{"formula": "gaseous POF", "case": "name: fluorooxophosphorus", "xc": "ωB97M-V//ωB97X-D3(BJ)", "remark": "not checked against measurements", "VIE [eV]": 12.10, "adiabatic IP [eV]": 11.93, "vertical EA [eV]": 0.41, "AEA [eV]": 0.68, "vertical photodetachment energy of the anion [eV]": 0.92}
{"formula": "a free-standing (101) film of 4 cation layers cut from polar orthorhombic (Pca21) Hf0.5Zr0.5O2", "case": "polar axis c, Hf and Zr in alternate planes, with 1 × (F⁻ added on the positive face and O replaced by F on the negative face) per 37 Å² cell", "xc": "r2SCAN+rVV10", "remark": "the same calculation in HSE06 missed its lab check; the k-mesh can miss a band edge", "bulk-referenced IP on the positive side of the polarization [eV]": 7.21, "ionisation energy I from bulk E_v at the surface with negative bound charge [eV]": 8.14}
{"formula": "monoclinic (P21/c) HfO2 with Al on 3.12% of the cation sites and Nb on 3.12% of the cation sites", "case": "stress-free, one quasi-random Hf30AlNbO64 cell", "xc": "HSE06", "remark": "not checked against measurements", "calculated energy gap (counting any defect levels) [eV]": 4.61}
{"formula": "wurtzite Al0.67Sc0.33N containing 16.7 at.% lanthanum relative to total cations", "case": "zero pressure, one Al24Sc16La8N48 SQS", "xc": "r2SCAN+rVV10", "effective CN of Al": 3.9, "mean bond length of aluminum atoms [Å]": 1.922, "effective CN of Sc": 4.1, "mean bond length of scandium atoms [Å]": 2.112, "effective CN of La": 4.2, "mean bond length of lanthanum atoms [Å]": 2.377}